compound	space group	system	theory	result
TaTiCN	R3m	-	SCAN	density of states within about 0.4 eV of the Fermi level 0.322 states/eV per atom
HfZr2N3	P-3m1	(10-10) surface, 8.3 Å film	vdW-DF-cx	calculated band gap 0.00 eV
(110) zinc-blende SiGe surface	F-43m	7.8 Å thick hydrogen-passivated film	PBE0@PBE	electron affinity 2.73 eV
(010) FeCo surface	Cmmm	film 15.9 angstroms in thickness	DFT (PBEsol)	net magnetic moment 2.19 μB per atom